Calculated properties

At the r2SCAN on r2SCAN+rVV10 geometries level, a surface Ru atom (bonded to 9 Ru, and to 2 C of the adsorbate; 0.3 Å above the adsorbate-free surface's top heavy atom) beside reacted W(CO)6 (split into C5O5W (on Ru) and CO (on Ru)) on bare Ru(0001) (coverage 0.99 per nm²) (remark: other products may be lower) shows a Bader charge on Ru in the ground state of 0.19 e and a Bader charge on Ru in the core-hole state, including the charge of the hole of -0.12 e. According to r2SCAN on r2SCAN+rVV10 geometries, a surface Ru atom (bonded to 6 Al and 4 Ru, and to Si of the adsorbate; 0.1 Å above the adsorbate-free surface's top heavy atom; one of 2 alike) beside intact adsorbed SiH2 on clean (110) surface of RuAl (adsorbate coverage of 1.00 per nm²) (remark: at best metastable, as a reacted form is lower) has a Bader charge on Ru in the ground state of -1.86 e and a Bader charge on Ru in the core-hole state, including the charge of the hole of -1.72 e. According to r2SCAN on r2SCAN+rVV10 geometries, a Ru atom (bonded to H and 9 C, and to Si of the surface) of intact adsorbed RuCp2 on clean β-Si3N4(0001) surface (adsorbate coverage of 0.67 per nm²) (remark: the surface is metastable, as it has a lower form; partly dissociated, with a bond stretched by over 18%) has a Bader charge on Ru in the ground state of 0.49 e. According to r2SCAN+rVV10, Ru adatom on freestanding 1H-MoS2 (monolayer) with a triple S-column vacancy around one ring (where the atom settles on the sheet) has a Bader charge of Ru of -0.26 e, a μ_Ru (Hirshfeld) of 1.41 μ_B, a net magnetic moment (spin) of 2 μ_B and a minimum Ru–Mo distance of 2.45 angstrom. At the r2SCAN level, a Ru interstitial (Ru_i) in tantalum metal (space group Im-3m) shows a Bader charge on Ru of -1.63 e, a local magnetic moment on Ru of 0.0 μ_B, a relaxation volume of 22.3 Å³ and a minimum Ru-Ta distance of 2.32 angstrom.